First-principles data

anti-aligned SnSe₂ bilayer in the AbC AcB registry, under a vertical pressure of 1 GPa, sites lettered from the bottom, anions in capitals / optB86b-vdW (remark: not checked against measurements; sensitive to the choice of valence shells) / vertical separation between the closest atomic planes of neighboring layers: 2.739 Å
amorphous Al2O3 on amorphous InGaZnO4, C on O's site with added H (charge +3; 0.3 Å into the amorphous InGaZnO4 from the interface; nearest its centre are H at 0.5 Å, C at 0.6 Å and O at 1.7 Å) in a stack / PBEsol on HSE06 geometries (remark: atoms' shifts narrowly missed their lab check; one small model of the interface; includes a wider rearrangement of the stack; atoms move off their sites; a lower structure may be missing) / change in O 1s binding energy on introducing the defect (initial-state model, single-atom value, 3rd highest among 3 kinds of site 1.7 Å from the defect centre): 1.23 eV / defect-induced ΔEB(O 1s) (initial state, one atom 1.7 Å from the defect center, 2nd highest of 3 distinct values there): 1.46 eV / defect-induced initial-state O 1s binding-energy shift for one atom 1.7 Å from the defect center (highest value among 3 site types at that distance): 1.82 eV / initial-state shift in the 1s binding energy of one oxygen atom caused by the defect centered 2.5 Å away: 0.50 eV / initial-state shift in the 2p binding energy of one aluminum atom caused by the defect centered 2.7 Å away: 0.77 eV / initial-state shift in the 2p binding energy of one aluminum atom caused by the defect centered 2.8 Å away: 0.65 eV
beta-Ga₂O₃, C incorporated on the O sublattice, charge -2, on the O site with 4 Ga at 1.87 to 2.07 Å / DFT (r2SCAN) (remark: such values missed their lab check, which had only other elements) / initial-state Ga 2p core-level binding-energy shift relative to the perfect crystal (single atom 1.9 Å from the defect center, lower value of the 2 inequivalent sites at that distance): -1.42 eV / initial-state Ga 2p core-level shift (CLS, binding-energy scale) from pristine bulk for one atom in the shell 1.9 Å from the defect center, higher in value of the shell's 2 site classes: -1.24 eV / initial-state Ga 2p BE shift vs. the perfect crystal (avg. of 2 atoms, 2.0 Å from defect center): -1.37 eV
wet-etch step in which HF in water breaks the Ta-O bond of the Ta₂O₅ cluster model TaO(OH)₂-OTaO(OH)₂, 3 further explicit waters, etchant at 1 mol/L, a path on which the metal first binds the new group / ωB97M-V/C-PCM//B3LYP-D4 (remark: this method missed its lab check; includes the metal's uptake of water; the metal may hold too few waters; forms with a further bridge, which can be much lower, were left out) / G(product complex) − G(separated reactants) at 25 °C: -119.6 kJ/mol